{"compound": "bare tungsten (110) substrate", "system": "band of the rock of CH3 bonded to N (the 3rd highest in wavenumber of 3 such; one mode per cell) at the reacting site after the step SiMe3(NMe2) → SiMe3* + NMe2*, in-plane cell area of 1.1 nm²", "method": "GGA-PBEsol", "remark": "such values missed their lab check in r2SCAN+rVV10; the product may have lower forms", "harmonic normal-mode frequency [1/cm]": 1027}
{"compound": "adsorbed OCCH2CO on Ir(100)", "method": "rev-vdW-DF2", "sum of net atomic Bader charges over the adsorbate [e]": -0.55, "ΔΦ (after minus before adsorption) at one adsorbate per 1.19 nm² [eV]": -0.47, "highest harmonic vibrational frequency of the adsorbate [1/cm]": 2992}
{"compound": "an N dangling bond (backed by two Si) with O in place of the N near the interface of Si2N2O on Si(001)", "system": "0.4 Å into the amorphous Si2N2O from interface 1", "method": "HISS", "remark": "one site in one model; not checked against measurements", "passivation energy with atoms taken from or released to O2 and N2 molecules, EF at mid-gap of Si (negative exothermic) [eV]": -3.29}
{"compound": "reaction MoH2Cp2* + H* → MoHCp2* + H2* on Si-terminated tetragonal MoSi2(112) precovered with 7.3 H per nm²", "system": "in-plane cell area 1.65 nm²", "method": "harmonic transition-state theory on r²SCAN+rVV10//rev-vdW-DF2", "remark": "the same calculation in rev-vdW-DF2 missed its lab check on clean surfaces' barriers; the surface itself rearranges; may be too fast, as any rise to the separated fragments isn't counted", "log10 of the forward rate constant in s⁻¹ at 200 °C, per site at unit coverages": -0.1, "log10 of the forward rate constant in s⁻¹ at 300 °C, per site at unit coverages": 2.2, "log10 of the forward rate constant in s⁻¹ at 400 °C, per site at unit coverages": 3.7}
{"compound": "cobalt monosilicide", "space_group": "#198", "system": "sulfur interstitial (S_i), minimum-energy configuration, S uptake from S2 gas", "method": "RPBE on rescaled r²SCAN geometries", "remark": "not checked against measurements; the small cell strains the interstitial, raising its energy", "dissolution energy neglecting zero-point vibrations [eV]": 5.90, "energy of solution corrected for zero-point vibrations using r2SCAN frequencies [eV]": 5.96}
{"compound": "bare Au(111)", "system": "ordered monolayer of the phosphonic acid C2H7O3P (R-PO(OH)2 → RPO3H* + ½ H2, R = ethyl), 3.43 molecules per nm², 1 per cell", "method": "rev-vdW-DF2", "remark": "this kind of calculation missed its lab check; such changes were mostly too negative; without the herringbone reconstruction", "work function shift ΔΦ on coating [eV]": -0.85}
{"compound": "hydroxylated m-HfO2(-111) with 2.3 terminal and 2.3 bridging OH groups per nm²", "system": "reaction O-H* + VO(OiPr)3 → O-VO(OiPr)2* + iPrOH (first ligand exchange), A = 1.31 nm² per surface cell", "method": "rev-vdW-DF2//r²SCAN+rVV10", "remark": "not checked against measurements; includes a rearrangement after desorption", "desorption energy of the gaseous product [eV]": -0.27}
{"compound": "zinc-blende ZnSe", "system": "vacancy on the selenium sublattice (VSe), M_tot = 0 μ_B at q = +2, M_tot = 1 μ_B at q = +1", "method": "HISS", "remark": "one charge is never the lowest (negative U)", "mass-weighted lattice relaxation ΔQ between the +2 and +1 charge states [amu^½ Å]": 7.75, "largest atomic displacement between the +2 and +1 charge states [Å]": 0.75}
{"compound": "initially bare β-Si3N4(10-10), then modified (added HF: 6.8 per nm²)", "system": "recoil ejection of SiF2 from the surface, SiF2 launched as a whole along the outward normal, its Si having 2 bonds to surface N and lying 2.26 Å below the outermost atom, 1.32 nm² surface cell, T = 0 K", "method": "r²SCAN molecular dynamics", "remark": "not checked against measurements", "outward E_kin of SiF2 after escape (estimate for 13.9 eV recoil) [eV]": 0.77, "outward E_kin of SiF2 after escape (estimate for 14.66 eV recoil) [eV]": 1.71}
{"compound": "MgSe2Zn", "space_group": "#115", "system": "hafnium substitutional on magnesium (HfMg), ordered alloy", "method": "r²SCAN+rVV10", "remark": "the spin is unsure", "unpaired-electron count n_unp at a net charge of +2": 0.0, "unpaired-electron count n_unp at a net charge of +1": 1, "unpaired-electron count n_unp at a net charge of 0": 0.0, "local magnetic moment on the Hf atom in charge state +1, within its PAW sphere [Bohr magnetons]": 0.62}
{"compound": "4H-carborundum", "system": "complex formed by a magnesium substitutional on silicon and a silicon-on-carbon antisite (MgSi–SiC), on the quasi-cubic site of C and the quasi-cubic site of Si, net spin 1 μB at charge -1 and 0 μB at charge -2", "method": "DD-r²SCAN", "remark": "the pair isn't bound at some charges", "mass-weighted lattice relaxation ΔQ between the -1 and -2 charge states [amu^½ Å]": 0.80, "largest atomic displacement between the -1 and -2 charge states [Å]": 0.06}
{"compound": "gaseous MgC18H42Si4, the monomer of Mg2(C9H21Si2)4 (C9H21Si2 has SMILES C[Si](C)(C)C=C[CH-][Si](C)(C)C)", "system": "from the crystal structure (P21, Z = 2, primitive cell)", "method": "rev-vdW-DF2", "dipole moment μ [D]": 0.63}
{"compound": "Al2AsSb", "space_group": "#115", "system": "lead substitutional on aluminum (PbAl), ordered alloy", "method": "DD-RSH-CAM", "remark": "spin-orbit coupling matters here, and is left out; this method missed its lab check", "(+/0) donor level above the valence band [eV]": 1.11, "(+/0) donor level below the conduction band [eV]": 0.32}
{"compound": "aqueous-phase Si–N bond cleavage of Si(OSiH3)(NH2)2–NHSiH3 (silicon oxynitride cluster) by HF alongside HCl", "system": "3 more waters included explicitly, 1 mol dm⁻³ etchant with its components already associated, proceeds associatively", "method": "ωB97M-V/C-PCM//B3LYP-D4", "remark": "this method missed its lab check", "ΔG(separated reactants → reactant complex) at 25 °C [kJ mol⁻¹]": -34.0, "relative Gibbs free energy of TS1 (Si-F bond forming and 4 H transfers, 25 °C, separated reactants set to zero) [kJ mol⁻¹]": -11.8, "G_rel of the 1st intermediate (adduct, T = 25 °C, referenced to separated reactants) [kJ mol⁻¹]": -98.3, "ΔG‡(TS2) with respect to the separated reactants for Si–O bond formation at 25 °C [kJ mol⁻¹]": -73.1, "ΔG(separated reactants → adduct Int2) at 25 °C [kJ mol⁻¹]": -106.3, "G(TS3, 3 H transfers) − ΣG(isolated reactants) at 25 °C [kJ mol⁻¹]": -70.5}
{"compound": "non-crystalline Al3O3N", "system": "reaction Al-O + H2 → Al-H + H-O of one molecule with one Al-O bond, single 1.9 Å bond picked for low TS energy, attacked Al 5-fold coordinated by O, leaving O 3-fold coordinated by Al with its other bonds at 122° and 145° to this one", "method": "r²SCAN+rVV10", "remark": "this method missed its lab check on reaction energies; a learned potential made the glass; the search is unsure in glasses with a metal; the molecule falls apart with no barrier", "product-state energy with the free molecule plus empty glass as the zero of energy (negative = more stable) [eV]": 1.00}
{"compound": "gallium(III) arsenide", "space_group": "#216", "system": "Ge substituting for As at an undissociated screw dislocation, Burgers vector 1/2⟨110⟩, line along ⟨110⟩, core structure: glide set, reconstructed with a double period, one defect per 16.0 Å of line", "method": "r²SCAN", "remark": "this method missed its lab check in Si", "defect–dislocation binding energy at EF = EV + 0.14 eV, positive for attraction [eV]": 0.62, "defect–dislocation binding energy at EF = EV + 0.79 eV, positive for attraction [eV]": 0.51}